Calculated properties

* ZrNbBi (I4/mmm): r2SCAN+rVV10 volume 22.2 A^3/atom